First-principles data

Ni diffusion along the Σ9 (221)[1-10] symmetric tilt grain boundary in fcc Al by r²SCAN (remark: this method missed its lab check) -> ΔE_seg (reference: most stable solute site in bulk Al, negative = segregation favored) -0.76 eV